Computed values

crystal  space group  case  theory  remark  result
HCl attack on an AlCl₂(H₂O)-NH₂ cluster representing AlN with Al–N bond rupture in aqueous medium  -  1 M pre-complexed etchant, +3 explicit H2O, new metal-ligand bond forms first  DLPNO-CCSD(T)/CBS//B3LYP-D4 plus ωB97M-V/SMD solvation  this method missed its lab check; the change with temperature is unreliable; the metal has fewer neighbors than in many solids, so may react far more easily than its film; the metal may hold too few waters; ωB97M-V's barriers on metals are below measured ones  log10 of the Eyring rate per bond in s⁻¹ (80 °C, 1 mol/L of preassociated etchant) 0.5
Ti  P63/mmc  interstitial B at the prismatic ⟨a⟩ edge dislocation, Burgers vector 1/3⟨11-20⟩, line along [0001], glide plane (1-100), one defect per 9.2 Å of line  DFT (PBEsol)  the same calculation in r2SCAN missed its lab check in other metals  binding energy to the dislocation (positive if they attract) 0.35 eV
dissociation of aqueous [Mn(C₂H₈N₂)(H₂O)₄]²⁺ into [Mn(C₂H₈N₂)(OH)(H₂O)₃]⁺ and H⁺  -  ligand, in any protonation state: ethylenediamine  ωB97M-V/SMD//B3LYP-D4 with 12 explicit outer waters  this method missed its lab check; the method's mean absolute error on like measurements is 1.6 log units; a structure keeps a stray imaginary mode  pKa at 25 °C 8.6; standard Gibbs energy of reaction at 25 °C 49.3 kJ/mol
gallium zinc oxide (amorphous, 2 Ga per 1 Zn)  -  O atom (bonded to 3 Ga at 1.80 to 2.07 Å), pristine, quenched model 5  HSE06 on r²SCAN geometries  such values missed their lab check; a learned potential made the glass; the sign means little, as η is near 1  quadrupole coupling C_Q of ¹⁷O 6.00 MHz
gallium zinc oxide (amorphous, 5 Ga per 1 Zn)  -  Ga atom (with a share of the trapped electrons; neighbours O at 1.88, 1.91 and 1.96 Å; nearest metal Zn at 2.36 Å; 3.47 Å from the defect) at interstitial H (charge -1; as a hydroxyl; nearest metals Zn at 2.2 Å, Ga at 2.6 Å, Ga at 2.7 Å, Ga at 2.8 Å and Ga at 2.9 Å)  HSE06 ΔSCF on r²SCAN geometries  not checked against measurements; a learned potential made the glass; metals trap two of the electrons; includes a lasting rearrangement of the glass; without the cell's charged background, about 0.2 eV higher per unit of positive charge  core-level Ga 2p binding-energy shift (relative to its element's mean in the defect-free film) -0.60 eV
wurtzite Al0.67Sc0.33N with Hf on 8.33% of the cation sites and C on 8.33% of the anion sites  -  stress-free, one quasi-random Al28Sc16Hf4C4N44 cell, lowest unconstrained path found for polarization reversal in 48 formula units  HSE06 on r²SCAN+rVV10 geometries  not checked against measurements  switching barrier 45.7 meV per formula unit
indium gallium oxide (amorphous, 3 In per 1 Ga)  -  O atom (bonded to 4 In; 3.57 Å from the defect) at an O vacancy holding one H (charge +1; as H on metal; the missing O was bonded to 4 In; nearest metals In at 1.9 Å, In at 2.3 Å, In at 2.6 Å, In at 2.8 Å and In at 3.3 Å)  r2SCAN meta-GGA  not checked against measurements; a learned potential made the glass; without the cell's charged background, about 0.2 eV higher per unit of positive charge; with the core hole its sign may differ  initial-state O 1s binding-energy shift (relative to its element's mean in the defect-free film) 0.22 eV; initial-state O 1s binding-energy shift (relative to the same atom without the defect) 0.17 eV
FE Hf₀.₅Zr₀.₅O₂(111) (Pca2_1) between (111)-oriented rhodium plates with no voltage across them  -  6 cation planes thick, ordered alloy, fcc Rh strained to fit the film, abrupt single-domain model, polarization counted from cubic fluorite, with 1 O added for each outermost cation at its top interface, polarized away from the top interface  RPBE on r²SCAN+rVV10 geometries  not checked against measurements; includes any change in the interface's reconstruction  energy change from the stoichiometric interface (relative to O2 at 0 K, uncorrected) -0.97 eV per O added
gallium zinc oxide (amorphous, 1 Ga per 1 Zn)  -  O atom (bonded to 2 Ga and 1 Zn; 2.71 Å from the defect) at interstitial H (charge +1; as a hydroxyl; nearest metals Ga at 2.3 Å, Zn at 2.4 Å, Zn at 2.5 Å, Ga at 2.7 Å and Ga at 2.8 Å)  r2SCAN meta-GGA  such values missed their lab check; a learned potential made the glass  quadrupole coupling C_Q of ¹⁷O 5.21 MHz; field-gradient asymmetry η 0.38
germanium ad-atom on a free-standing single sheet of hexagonal BN  -  -  r²SCAN+rVV10  -  most stable charge with Fermi level in mid gap 0.00 e
Si₀.₅Ge₀.₅(100)-(2×1) with its dimer atoms each bearing one Cl  -  etch step (*Ge)2(*GeCl)SiCl + Cl(g) → (*Ge)2SiCl2 + *GeCl• (Cl• breaking the Si-Ge dimer bond, from the Si side), initial Si site coordination: 1 Cl at 2.04 Å + 3 Ge at 2.38/2.39/2.46 Å, A_cell = 1.22 nm²  RPBE//r²SCAN+rVV10  r2SCAN+rVV10 missed its lab check on barriers; its electronic state is in doubt; one random arrangement of the alloy; semilocal DFT tends to lower or remove radicals' barriers; without the halogen atom's spin-orbit coupling  transition-state energy (relative to the separated reactants) -0.97 eV
interfacial diffusion of Be at the Rh(111)/α-Al₂O₃(0001) coincidence interface with Al termination  -  3:1 surface unit cells, twist angle 30°, in-plane strain in Al₂O₃ of -2.2% and -2.2%  RPBE  the same calculation in r2SCAN missed its lab check; an idealized interface; the cell's two interfaces act on each other across the thin layer  energy of the substitutional Be above the most stable state of Be there 1.37 eV; energy of the Be interstitial or interstitialcy above the most stable state of Be there 0.00 eV